Computed values

Within PBEsol, the P_Ge defect in GeSi7 [C2/m] (1-in-6 replacement) (remark: doubtful) is found to have a substitution energy E_sub of 0.16 eV. The Sc_Ta defect in tantalum heminitride (Ta2N) [P-31m] (1-in-18 replacement) was studied in HSE06 (remark: doubtful: it includes the strain energy of another functional's geometry), where its substitution energy E_sub equals -0.76 eV. In substituting for Mg (site 1 of 3) in Mg5ZnGa6 [Immm] (1 in 15) was studied in GAM (remark: doubtful: it includes the strain energy of another functional's geometry), where its substitution energy E_sub equals 0.32 eV. Within PET-OMAD-S (machine-learned potential), Hf substituting for Sr (14-fold site) in Sr3Pd [Cmcm] (1 in 18) is found to have a substitution energy E_sub of 1.69 eV. Within r²SCAN, the Hg_In defect in Cu2InAlTe4 [I-4] (1-in-5 replacement) (remark: doubtful) is found to have a substitution energy E_sub of 0.85 eV. Within r2SCAN+D3(BJ), the Br_Te defect (site 1 of 2) in Y8Bi3SbTe4 [R-3m] (1-in-8 replacement) is found to have a substitution energy E_sub of 0.75 eV. Within PBEsol, Hf substituting for Nb in NbRhCuIn [F-43m] (1 in 8) is found to have a substitution energy E_sub of -0.85 eV. The Ga_Si defect in nickel monosilicide (NiSi) [Pmmn] (1-in-16 replacement) was studied in r²SCAN, where its substitution energy E_sub equals 0.10 eV. Within BLYP, the Ir_Si defect in cubic monocalcium silicate perovskite [Pm-3m] (1-in-7 replacement) (remark: doubtful: it includes the strain energy of another functional's geometry) is found to have a substitution energy E_sub of 6.80 eV. Tl substituting for In in Zr2InSn [P4/mmm] (1 in 8) was studied in LDA (remark: doubtful: it includes the strain energy of another functional's geometry), where its substitution energy E_sub equals 0.43 eV. Li substituting for Al in wurtzite AlN [P63mc] (1 in 36) was studied in N12 (remark: doubtful: it includes the strain energy of another functional's geometry), where its substitution energy E_sub equals 5.72 eV. Y substituting for Ir in fcc Ir [Fm-3m] (1 in 27) was studied in PET-OMat-S (machine-learned potential), where its substitution energy E_sub equals -0.19 eV. The Cr_Mo defect (next to 4 Mo and 4 Nb) in Nb2WMo4 [R3m] (1-in-16 replacement) was studied in BEEF-vdW (remark: doubtful: it includes the strain energy of another functional's geometry), where its substitution energy E_sub equals 0.47 eV. The As_O defect in Rb3WO3F3 [R3] (1-in-9 replacement) was studied in r²SCAN, where its substitution energy E_sub equals 5.51 eV. The Sb_Se defect (site 1 of 3) in Cd4Se3Te [Pc] (1-in-12 replacement) was studied in PET-OMat-S (machine-learned potential), where its substitution energy E_sub equals 1.81 eV. Within HSE06, the Sb_Mg defect (site 1 of 3) in Mg3MoO6 [R3] (1-in-21 replacement) (remark: doubtful: it includes the strain energy of another functional's geometry) is found to have a substitution energy E_sub of 3.74 eV. The As_Ge defect (4-fold site) in Ti4Pt3NiGe4 [P-4m2] (1-in-16 replacement) was studied in PBEsol, where its substitution energy E_sub equals 0.51 eV. The Br_S defect in titanium monosulphide (TiS) [P-6m2] (1-in-18 replacement) was studied in PBEsol, where its substitution energy E_sub equals 2.19 eV. Within HSE06, the Ta_W defect (site 2 of 2) in W2Mo7Pt3 [Pm] (1-in-4 replacement) is found to have a substitution energy E_sub of -0.66 eV. Within HSE06, the Zr_Ti defect in B11 TiAg (1-in-16 replacement) is found to have a substitution energy E_sub of 0.15 eV. The Fe_Pt defect (site 2 of 4) in Zr2NbPt9 [P4/mmm] (1-in-18 replacement) was studied in r2SCAN+rVV10, where its substitution energy E_sub equals 1.54 eV. The Te_Sb defect (next to 1 Al, 2 Ga and 1 In) in InGa4AlSb6 [P2] (1-in-24 replacement) was studied in r²SCAN (remark: doubtful), where its substitution energy E_sub equals 0.15 eV. The Se_Br defect in Cs2PdI2Br4 [I4/mmm] (1-in-16 replacement) was studied in r2SCAN+rVV10 (remark: doubtful), where its substitution energy E_sub equals 1.71 eV. Within SevenNet-l3i5 (machine-learned potential), the Sr_Pb defect (site 3 of 3) in Pb3HfZr2O9 [P3m1] (1-in-9 replacement) is found to have a substitution energy E_sub of -3.86 eV. Within SG4, the Bi_As defect in YZrAs [P4/nmm] (1-in-8 replacement) is found to have a substitution energy E_sub of 1.46 eV. Within HSE06, the As_P defect (site 7 of 7) in In5Al3P7Sb [Pm] (1-in-14 replacement) (remark: doubtful: it includes the strain energy of another functional's geometry) is found to have a substitution energy E_sub of -0.02 eV. The Zn_Cr defect in MgCr2Te4 [I41/amd] (1-in-8 replacement) was studied in HSE06 (remark: doubtful: it includes the strain energy of another functional's geometry), where its substitution energy E_sub equals 1.32 eV. The Cd_Si defect in B27 titanium monosilicide (1-in-16 replacement) was studied in vdW-DF (remark: doubtful: it includes the strain energy of another functional's geometry), where its substitution energy E_sub equals 2.22 eV. Cl substituting for F (3-fold site) in Na2ThF6 [P321] (1 in 18) was studied in HSE06, where its substitution energy E_sub equals 2.38 eV. Within r2SCAN+SOC, the Te_As defect (next to 4 In) in In5Ga2P5As2 [Imm2] (1-in-4 replacement) (remark: doubtful: it includes the strain energy of another functional's geometry) is found to have a substitution energy E_sub of 1.08 eV. Within r2SCAN+rVV10, F substituting for O (3-fold site) in CoSO4 [Pnma] (1 in 32) (remark: not the ground state) is found to have a substitution energy E_sub of 1.64 eV. Ge substituting for B (next to 1 C) in B6C [R-3m] (1 in 48) was studied in PET-OMat-S (machine-learned potential) (remark: doubtful: the cell isn't fully relaxed), where its substitution energy E_sub equals 2.41 eV.